Calculated properties

According to DFT (PBEsol), the (11-20) face of Al2CO (aluminium monoxycarbide) [P-6m2] (6.9 Å film) has a valence band maximum below the vacuum level of 5.29 eV.

According to hybrid DFT (HSE06), the (11-20) face of Al2PAs [P3m1] (5.9 Å film) has a valence band maximum below the vacuum level of 6.03 eV.